Calculated properties

1. reaction Co(iPr-dad)* → Co(CH3CH(CH3)NCHCNCH(CH3)CH3)* + H* on Si-terminated CoSi2(111), iPr-dad: 1,4-diisopropyl-1,4-diazabutadiene: harmonic transition-state theory on optB88-vdW//rev-vdW-DF2 (remark: the same calculation in rev-vdW-DF2 missed its lab check on barriers; the barrier may be too low, as DFT didn't follow the whole path) log₁₀ of the forward rate constant kf (s⁻¹) at 200 °C 2.4, log₁₀ of the forward rate constant kf (s⁻¹) at 300 °C 4.4, log₁₀ of the forward rate constant kf (s⁻¹) at 400 °C 5.7, log10 of the reverse rate coefficient in s⁻¹ per surface site at 300 °C, for unit coverages of the reacting species 1.9
2. single Cu atom on freestanding monolayer 1H-WSe2 with one W and its six coordinating Se atoms removed: r²SCAN+rVV10 (remark: not checked against measurements; the empty opening is metastable; the atom falls into the opening, which then holds it; a hop in from further out wasn't calculated; leaving the opening costs more) energy barrier for passing through the monolayer from the landing site 0.00 eV
3. monoclinic HfO2 [P21/c], (C_O + H_i) complex, oxygen site having 3 hafnium neighbours, mean distance 2.08 Å, excess of spin-up over spin-down worth 0 μB at charge +3 and 1 μB at charge +2, charge +3 relaxed to a metastable form: DD-r²SCAN (remark: it has rearranged away from the named sites; one charge is never the lowest (negative U)) ΔQ in the one-dimensional configuration coordinate diagram (+3/+2) 5.67 amu^½ Å, ΔR_max between charge states +3 and +2 0.77 Å
4. pair of neutral P and Sc atoms in vacuum, lowest state found, E(AB) − E(A) − E(B): scalar-relativistic r²SCAN (remark: not checked against measurements) pair interaction energy at an interatomic distance of 1.6 Å 3.292 eV, pair interaction energy at an interatomic distance of 1.8 Å -1.087 eV, pair interaction energy at an interatomic distance of 2 Å -2.838 eV
5. Mo(110) with 5.4 Cl per nm² on its terrace, etch step *MoCl2 + *Cl → MoCl3(g) (the Mo is an adatom, and takes Cl from the terrace), 1.12 nm² cell: RPBE//r²SCAN+rVV10 (remark: not checked against measurements; the open-shell product is less sure) largest cumulative energy rise from any state to a later one on the reaction and desorption pathway 3.14 eV
6. organosilicate glass (SiCOH) with CH3/Si = 1 (Si22C22O33H66 model), reaction Si-CH3 + H2 → Si-H + CH4 of one molecule with one Si-CH3 bond, 1.85 Å bond selected for a low-energy activated complex, first shell of 2 O and 2 C for the attacked Si, 3 H and 1 Si for the leaving C, Si–C–neighbor angles 111°, 111°, 113°: r²SCAN on r²SCAN+rVV10 geometries (remark: barely checked against measurements; the glass is a bond-switching model; other bonds change too; probably about 0.2 eV too low, to judge by coupled cluster on molecules) barrier height ΔE‡ relative to the infinitely separated molecule and glass 2.90 eV, ETS − E(lowest state of the molecule beside the bond) 2.91 eV
7. hexagonal 2H-WS2 (P63/mmc) with W sites 2% occupied by V (3.7×10²⁰ dopants/cm³), bulk layered host at its undoped r2SCAN+rVV10 lattice constants, regularly spaced neutral dopants, without spin-orbit effects: LAK on r²SCAN+rVV10 geometries (remark: not checked against measurements) impurity scattering potential for holes (rms matrix element times cell volume) at q = 0.46 Å⁻¹ and 0.34 eV from the valence band edge 120 eV Å³
8. gaseous Zn2Cl4 in the saturated vapor over solid ZnCl2, framework structure, space group Pna21, 4 formula units per primitive cell: rev-vdW-DF2 (remark: this method missed its lab check on differences between like compounds; melting and decomposition are ignored; this functional's sublimation energies depend on the pseudopotentials) mole fraction at the temperature giving a vapor pressure of 1 Torr 0.0029
9. RuSi [Pm-3m], Ti_Ru center: DFT-PBEsol (remark: it's magnetic in only some functionals) μ_Ti of the defect atom (local, > 0 if aligned with the cell moment) 0.00 μ_B
10. indium zinc oxide (amorphous, 1 In per 3 Zn), Zn atom (neighbours O at 1.84, 1.89 and 1.97 Å; nearest metal Zn at 2.80 Å; 2.35 Å from the defect) at an O vacancy (charge +2; the missing O was bonded to 2 In and 1 Zn; nearest metals In at 2.3 Å, Zn at 2.3 Å, In at 2.7 Å, Zn at 2.8 Å and Zn at 2.9 Å): DFT-r2SCAN (remark: such values missed their lab check; a learned potential made the glass) ⁶⁷Zn NQCC (C_Q) 52.9 MHz, asymmetry ηQ of the quadrupole coupling tensor 0.45
11. gas-phase dissociative ionization e⁻ + Ti(OMe)3 → Ti(OMe)2⁺ + OCH3 + 2 e⁻: ωB97M-V//ωB97X-D3(BJ) (remark: not checked against measurements) thermochemical threshold Eth(0 K) 10.89 eV
12. GaN(10-10), bare before modification, with each of 4.1 N per nm² replaced by 3 Cl, reaction N(surface) + 3 HCl(g) → 3 Cl(surface) + NH3(g), A = 0.99 nm² per surface cell: rev-vdW-DF2//r²SCAN+rVV10 (remark: not checked against measurements; a rebuilt layer, which a real surface needn't reach) mean energy of reaction for building up this coverage from zero -3.35 eV, ΔEr averaged over the coverage interval starting at 3.0 nm⁻² and ending at this coverage -2.93 eV
13. the gas-phase dissociative electron attachment e⁻ + Ir(acac)3 → Ir(acac)2 + acac⁻, acac: acetylacetonato: r²SCAN-D4//ωB97X-D3(BJ) (remark: not checked against measurements) thermochemical threshold Eth(0 K) 0.67 eV
14. the transition state of the gas-phase ligand exchange SiH(CH3)3 + BH3 → SiH2(CH3)2 + BH2CH3, singlet path: ωB97X-D3(BJ) interatomic distance R(B-C) of the incipient bond 1.90 Å, BO_Mayer(B–C) of the forming bond 0.48
15. reactant complex (RC) for MoOF4 + SiH3NHSiH3 → MoO(N(SiH3)2)F3 + HF in the gas phase, singlet; second reactant: a molecular model of an imide bridge; surface modeled: silicon nitride: ωB97X-D3(BJ) H-F bond distance (bond that forms during the reaction) 2.58 Å, H-F MBO (bond formed on reaction) 0.00
16. HCN(ads) → CN(ads) + H(ads) on NiSi(111) with mixed Ni/Si termination: harmonic transition-state theory on optB88-vdW//rev-vdW-DF2 (remark: the same calculation in rev-vdW-DF2 missed its lab check on barriers) log₁₀ of the forward rate constant kf (s⁻¹) at 200 °C -0.3, log₁₀ of the forward rate constant kf (s⁻¹) at 300 °C 2.1, log₁₀ of the forward rate constant kf (s⁻¹) at 400 °C 3.9, log10 of the reverse rate coefficient in s⁻¹ per surface site at 300 °C, for unit coverages of the reacting species 3.2, base-10 logarithm of the reactive sticking coefficient at 300 °C 0.0